Simulation summary

| Crystal | Space group | Case | Theory | Remark | Result |
|---|---|---|---|---|---|
| HgCdC<sub>2</sub>O<sub>6</sub> | R-3, no. 148 | under biaxial strain of +1.5% in the (0001) plane | PBE | - | hole mass (harmonic mean over directions) 1.762 m_e; energy relative to the unstrained cell 2.225 meV/atom; mean in-plane stress, positive in tension 1.973 GPa |
| BiNbC<sub>2</sub> | P6<sub>3</sub>mc, no. 186 | - | LDA | - | hole mass (harmonic mean over directions) 0.367 m_e |
| BaSi<sub>6</sub>N<sub>8</sub> | Imm2, no. 44 | - | PBE | - | hole mass (harmonic mean over directions) 1.751 m_e |
| ordered Zr<sub>0.5</sub>Ti<sub>0.5</sub>O<sub>2</sub> | I-4m2, no. 119 | uniaxial strain ∥ [001]: -1.5% | PBE | doubtful | hole mass (harmonic mean over directions) 2.574 m_e |